* Mg3H4O5 (space group P-3m1), Sb substituting for Mg (site 1 of 2), 1 in 12: r2SCAN+D3(BJ) (remark: doubtful: the result may have an error that comes from the set-up or the analysis) average distance from the dopant site to its 6 nearest neighbors 2.354 Å
* HfTi2NbN4 (space group C2/m), Zr substituting for Hf, 25% Zr: r²SCAN average distance from the dopant site to its 6 nearest neighbors 2.238 Å
* rhombohedral ordered In$_{0.5}$Al$_{1.5}$O$_{3}$ (space group R3, No. 146), Ge dopant on an Al site (site 1 of 3), 1 in 12: GGA-PBEsol (remark: doubtful) average distance from the dopant site to its 6 nearest neighbors 1.946 Å
* hexagonal TiNbTaN$_{3}$ (space group P$\bar{6}$m2, No. 187), Bi dopant on a Ti site (site 2 of 2), 25% Bi: GGA-PBE average distance from the dopant site to its 6 nearest neighbors 2.821 Å, ΔV/V (per-atom volumes) 7.847 %